Computed values

Task: estimate the r2SCAN+rVV10 result for AlMe2Cl adsorbed on hydroxylated bixbyite Y2O3(111), with 3.1 bridging OH per nm² (molecularly adsorbed at 0.52 per nm²).
Answer: E_def(surface) 0.57 eV, molecular deformation energy on adsorption 0.96 eV, interaction energy of the deformed adsorbate and surface -4.91 eV and Ec^nl contribution to E_ads -0.39 eV

Q: What does r2SCAN+rVV10 give for iPrOH adsorbed on bare Cu(111) (coverage 1.14 per nm², intact)?
A: The E_def(surface) is 0.04 eV, the molecular deformation energy on adsorption is 0.03 eV, the interaction energy of the deformed adsorbate and surface is -0.78 eV and the Ec^nl contribution to E_ads is -0.32 eV.

Q: What does r2SCAN+rVV10 give for Co(CO)₃(NO) adsorbed on the clean Ru(0001) surface (molecularly adsorbed at 0.99 per nm²) (remark: partly dissociated, with a bond stretched by over 18%)?
A: The E_def(surface) is 0.33 eV, the molecular deformation energy on adsorption is 3.48 eV, the interaction energy of the deformed adsorbate and surface is -7.98 eV and the Ec^nl contribution to E_ads is -0.82 eV.

Q: What does r2SCAN+rVV10 give for GaEt3 adsorbed on Si(100)-(2×1), with one H on each dimer atom (coverage 0.85 per nm², intact)?
A: The E_def(surface) is 0.01 eV, the molecular deformation energy on adsorption is 0.08 eV, the interaction energy of the deformed adsorbate and surface is -0.70 eV and the Ec^nl contribution to E_ads is -0.44 eV.

Q: What does r2SCAN+rVV10 give for CO adsorbed on fluorinated bixbyite In2O3(111), with 3.4 bridging F per nm² (coverage 0.56 per nm², intact) (remark: a bond of the surface opens)?
A: The E_def(surface) is 2.39 eV, the molecular deformation energy on adsorption is 0.64 eV, the interaction energy of the deformed adsorbate and surface is -3.55 eV, the Ec^nl contribution to E_ads is -0.20 eV, the ΔZPVE upon adsorption is 0.11 eV and the highest-frequency harmonic mode of the adsorbate is 1521 1/cm.

Q: What does r2SCAN+rVV10 give for atomic N on the (2×1)-reconstructed germanium (100) surface whose dimers each carry one OH and one H, with OH always on the same side of the row (areal density of adsorbates: 0.78 nm⁻²) (remark: the gap nearly closes, so it's sensitive to the cell and method; at best metastable, as a reacted form is lower in r2SCAN+rVV10; a bond of the surface opens)?
A: The E_def(surface) is 0.99 eV, the interaction energy of the deformed adsorbate and surface is -4.47 eV, the Ec^nl contribution to E_ads is -0.08 eV, the ΔZPVE upon adsorption is 0.08 eV and the highest-frequency harmonic mode of the adsorbate is 845 1/cm.

Q: What does r2SCAN+rVV10 give for MoO2Cl2 adsorbed on bare Ir(111) (coverage 0.98 per nm², intact) (remark: partly dissociated, with a bond stretched by over 18%; at best metastable, as a reacted form is lower in r2SCAN+rVV10)?
A: The E_def(surface) is 0.27 eV, the molecular deformation energy on adsorption is 3.77 eV, the interaction energy of the deformed adsorbate and surface is -6.37 eV, the Ec^nl contribution to E_ads is -0.73 eV, the ΔZPVE upon adsorption is 0.01 eV and the highest-frequency harmonic mode of the adsorbate is 994 1/cm.

Q: What does r2SCAN+rVV10 give for AsH₃ precursor or reactant on a fluorinated monoclinic ZrO₂(1̄11) surface with 18.0 fluorine atoms per nm² (molecularly adsorbed at 0.75 per nm²) (remark: the surface is metastable, as it has a lower form; a bond of the surface opens)?
A: The E_def(surface) is 0.32 eV, the molecular deformation energy on adsorption is 0.07 eV, the interaction energy of the deformed adsorbate and surface is -0.90 eV, the Ec^nl contribution to E_ads is -0.22 eV, the ΔZPVE upon adsorption is 0.07 eV and the highest-frequency harmonic mode of the adsorbate is 2284 1/cm.

Task: estimate the r2SCAN+rVV10 result for WF₆ on C(100)-(2×1):H with one H per dimer carbon (molecularly adsorbed at 0.99 per nm²) (remark: the gap nearly closes, so it's sensitive to the cell and method).
Answer: E_def(surface) 0.00 eV, molecular deformation energy on adsorption 0.01 eV, interaction energy of the deformed adsorbate and surface -0.32 eV and Ec^nl contribution to E_ads -0.22 eV

Task: estimate the r2SCAN+rVV10 result for GaMe3 adsorbed on bare anatase TiO2(101) (molecularly adsorbed at 0.86 per nm²).
Answer: E_def(surface) 0.19 eV, molecular deformation energy on adsorption 0.23 eV, interaction energy of the deformed adsorbate and surface -1.55 eV and Ec^nl contribution to E_ads -0.41 eV

Q: What does r2SCAN+rVV10 give for Ru(EtCp)2 adsorbed on amorphous Si3N4 with 4.3 NH2 and 4.3 NH per nm² (coverage 0.86 per nm², intact) (remark: one small patch, and a learned potential made the glass; the surface is metastable, as it has a lower form)?
A: The E_def(surface) is 0.07 eV, the molecular deformation energy on adsorption is 0.04 eV, the interaction energy of the deformed adsorbate and surface is -1.00 eV and the Ec^nl contribution to E_ads is -0.65 eV.

Task: estimate the r2SCAN+rVV10 result for F2 adsorbed on α-cristobalite SiO2(101) with 4.9 Si-CH3 per nm² (coverage 0.61 per nm², intact) (remark: at best metastable, as a reacted form is lower in r2SCAN+rVV10).
Answer: E_def(surface) 0.01 eV, molecular deformation energy on adsorption 0.02 eV, interaction energy of the deformed adsorbate and surface -0.24 eV, Ec^nl contribution to E_ads -0.09 eV, ΔZPVE upon adsorption 0.02 eV and highest-frequency harmonic mode of the adsorbate 872 1/cm

Task: estimate the r2SCAN+rVV10 result for NH₃ adsorbed on hydroxylated tetragonal SrTiO₃(001), SrO-terminated, with 3.3 OH bridging two Sr and 3.3 lattice OH per nm² (molecularly adsorbed at 0.83 per nm²) (remark: the real surface's reconstruction is left out; the surface is metastable, as it has a lower form).
Answer: E_def(surface) 0.12 eV, molecular deformation energy on adsorption 0.01 eV, interaction energy of the deformed adsorbate and surface -0.80 eV, Ec^nl contribution to E_ads -0.12 eV, ΔZPVE upon adsorption 0.07 eV and highest-frequency harmonic mode of the adsorbate 3575 1/cm

Q: What does r2SCAN+rVV10 give for SiH4 adsorbed on hydroxylated hexagonal La2O3(0001), with 10.0 OH per nm² (coverage 0.83 per nm², intact) (remark: one of several forms of this termination; the surface is metastable, as it has a lower form)?
A: The E_def(surface) is 0.35 eV, the molecular deformation energy on adsorption is 0.65 eV, the interaction energy of the deformed adsorbate and surface is -1.39 eV, the Ec^nl contribution to E_ads is -0.18 eV, the ΔZPVE upon adsorption is 0.07 eV and the highest-frequency harmonic mode of the adsorbate is 2100 1/cm.

Task: estimate the r2SCAN+rVV10 result for Sn(NMe2)4 adsorbed on bare Rh(111) (molecularly adsorbed at 1.01 per nm²) (remark: partly dissociated, with a bond stretched by over 18%; at best metastable, as a reacted form is lower in r2SCAN+rVV10).
Answer: E_def(surface) 0.21 eV, molecular deformation energy on adsorption 2.90 eV, interaction energy of the deformed adsorbate and surface -7.49 eV and Ec^nl contribution to E_ads -1.45 eV

Q: What does r2SCAN+rVV10 give for phenol adsorbed on bare Co(0001) (molecularly adsorbed at 1.19 per nm²)?
A: The E_def(surface) is 0.20 eV, the molecular deformation energy on adsorption is 0.98 eV, the interaction energy of the deformed adsorbate and surface is -2.97 eV and the Ec^nl contribution to E_ads is -0.74 eV.

Q: What does r2SCAN+rVV10 give for dicobalt hexacarbonyl tert-butylacetylene adsorbed on Si0.5Ge0.5(100)-(2×1), with one H on each dimer atom (molecularly adsorbed at 0.41 per nm²) (remark: one random arrangement of the alloy)?
A: The E_def(surface) is 0.01 eV, the molecular deformation energy on adsorption is 0.01 eV, the interaction energy of the deformed adsorbate and surface is -0.64 eV and the Ec^nl contribution to E_ads is -0.52 eV.

Task: estimate the r2SCAN+rVV10 result for SrCp2 adsorbed on hydroxylated α-Al2O3(0001), with 15.3 bridging OH per nm² (coverage 0.73 per nm², intact).
Answer: E_def(surface) 0.31 eV, molecular deformation energy on adsorption 0.32 eV, interaction energy of the deformed adsorbate and surface -2.45 eV and Ec^nl contribution to E_ads -0.58 eV

Task: estimate the r2SCAN+rVV10 result for NH adsorbed on fluorinated monoclinic HfO2(-111), with 18.3 F per nm² (coverage 0.76 per nm², intact) (remark: the surface is metastable, as it has a lower form; a bond of the surface opens).
Answer: E_def(surface) 2.09 eV, molecular deformation energy on adsorption 0.01 eV, interaction energy of the deformed adsorbate and surface -3.58 eV, Ec^nl contribution to E_ads 0.06 eV, ΔZPVE upon adsorption 0.24 eV and highest-frequency harmonic mode of the adsorbate 3428 1/cm

Q: What does r2SCAN+rVV10 give for NEt3 adsorbed on 4H-SiC(0001), with one OH on each top Si atom (molecularly adsorbed at 1.02 per nm²) (remark: an idealized termination)?
A: The E_def(surface) is 0.25 eV, the molecular deformation energy on adsorption is 0.08 eV, the interaction energy of the deformed adsorbate and surface is -0.94 eV and the Ec^nl contribution to E_ads is -0.43 eV.

Task: estimate the r2SCAN+rVV10 result for SiH3(NiPr2) adsorbed on AlN(0001), with NH2 on three in four of the top Al atoms and NH3 on the rest (coverage 1.00 per nm², intact) (remark: the slab has an unscreened polarization field).
Answer: E_def(surface) 0.00 eV, molecular deformation energy on adsorption 0.01 eV, interaction energy of the deformed adsorbate and surface -0.55 eV and Ec^nl contribution to E_ads -0.40 eV

Q: What does r2SCAN+rVV10 give for adsorbed AlCl₃ on clean TiN(100) (molecularly adsorbed at 0.86 per nm²)?
A: The E_def(surface) is 0.46 eV, the molecular deformation energy on adsorption is 0.93 eV, the interaction energy of the deformed adsorbate and surface is -4.40 eV, the Ec^nl contribution to E_ads is -0.48 eV, the ΔZPVE upon adsorption is 0.04 eV and the highest-frequency harmonic mode of the adsorbate is 684 1/cm.

Q: What does r2SCAN+rVV10 give for clean beta-phase Ga₂O₃(010) substrate after CH₄ adsorption (molecularly adsorbed at 0.73 per nm²) (remark: the surface is metastable, as it has a lower form)?
A: The E_def(surface) is 0.06 eV, the molecular deformation energy on adsorption is 0.04 eV, the interaction energy of the deformed adsorbate and surface is -0.48 eV, the Ec^nl contribution to E_ads is -0.14 eV, the ΔZPVE upon adsorption is 0.04 eV and the highest-frequency harmonic mode of the adsorbate is 3141 1/cm.

Task: estimate the r2SCAN+rVV10 result for HF on freestanding 1L-WSe₂ (molecularly adsorbed at 0.66 per nm²).
Answer: E_def(surface) 0.00 eV, molecular deformation energy on adsorption 0.01 eV, interaction energy of the deformed adsorbate and surface -0.17 eV, Ec^nl contribution to E_ads -0.06 eV, ΔZPVE upon adsorption 0.03 eV and highest-frequency harmonic mode of the adsorbate 3866 1/cm